Simulation summary

Tl4Al4P4Sb3As (P3m1, trigonal)
functional: r²SCAN
remark: doubtful: the cell and its end members may not have kept one structure
mixing energy relative to TlAlPAs and TlAlPSb in the P3m1 structure: 5.408 meV per atom

Tl2Al2P2SbAs (Pm, monoclinic)
functional: PBEsol+D3(BJ)
remark: doubtful: it includes the strain energy of another functional's geometry
mixing energy relative to TlAlPAs and TlAlPSb in the P3m1 structure: 6.179 meV per atom

Tl3Al3P3Sb2As (P31m)
functional: HSE06+D3(BJ)
remark: doubtful: it includes the strain energy of another functional's geometry
mixing energy relative to TlAlPAs and TlAlPSb in the P3m1 structure: -2.143 meV per atom